the O-atom transfer NiCl2(g) + N2O(g) → NiOCl2(g) + N2(g) was studied in transition-state theory with Eckart tunneling on CCSD(T)//ωB97X-D3(BJ) (remark: the same calculation in ωB97M-V missed its lab check on rates; needs a change of spin, so may be far slower; a path in another spin may be far faster; a far lower saddle may exist; its basis overbinds saddles with such heavy atoms, so the barrier is probably too low), where its log10 of the rate constant in cm³ molecule⁻¹ s⁻¹ (100 °C, quintet path, high-pressure limit) equals -49.4, its log10 of the rate constant in cm³ molecule⁻¹ s⁻¹ (200 °C, quintet path, high-pressure limit) equals -41.2, its log10 of the rate constant in cm³ molecule⁻¹ s⁻¹ (300 °C, quintet path, high-pressure limit) equals -35.8 and its log10 of the rate constant in cm³ molecule⁻¹ s⁻¹ (400 °C, quintet path, high-pressure limit) equals -32.0. the gas-phase insertion reaction of SiCl2 with CuI giving Cu(SiCl2I) was studied in transition-state theory with Eckart tunneling on PW6B95-D3(BJ)//ωB97X-D3(BJ) (remark: the same calculation in ωB97M-V missed its lab check on rates; in ωB97M-V at 300 °C it's limited by collisions, so only an upper bound; overstated, as the saddle lies below the reactants; may be far slower at low pressure), where its log10 k at 100 °C (high-pressure limit, k in cm³ molecule⁻¹ s⁻¹) equals -9.6, its log10 k at 200 °C (high-pressure limit, k in cm³ molecule⁻¹ s⁻¹) equals -9.5, its log10 k at 300 °C (high-pressure limit, k in cm³ molecule⁻¹ s⁻¹) equals -9.5 and its log10 k at 400 °C (high-pressure limit, k in cm³ molecule⁻¹ s⁻¹) equals -9.4. Within transition-state theory with Eckart tunneling on PW6B95-D3(BJ)//ωB97X-D3(BJ), the formation of WO(OH)BrCl2 from WO2Cl2 and HBr via gas-phase addition (remark: not checked against measurements; part of the path wasn't followed, so the barrier may be higher; may be far slower at low pressure) is found to have a log10 k at 100 °C (high-pressure limit, k in cm³ molecule⁻¹ s⁻¹) of -18.3, a log10 k at 200 °C (high-pressure limit, k in cm³ molecule⁻¹ s⁻¹) of -17.3, a log10 k at 300 °C (high-pressure limit, k in cm³ molecule⁻¹ s⁻¹) of -16.6 and a log10 k at 400 °C (high-pressure limit, k in cm³ molecule⁻¹ s⁻¹) of -16.1. Within transition-state theory with Eckart tunneling on ωB97M-V//ωB97X-D3(BJ), the ligand redistribution WHF5(g) + SiH4(g) → WH2F4(g) + SiH3F(g) (remark: not checked against measurements) is found to have a log10 k at 100 °C (high-pressure limit, k in cm³ molecule⁻¹ s⁻¹) of -17.9, a log10 k at 200 °C (high-pressure limit, k in cm³ molecule⁻¹ s⁻¹) of -17.1, a log10 k at 300 °C (high-pressure limit, k in cm³ molecule⁻¹ s⁻¹) of -16.5 and a log10 k at 400 °C (high-pressure limit, k in cm³ molecule⁻¹ s⁻¹) of -16.0.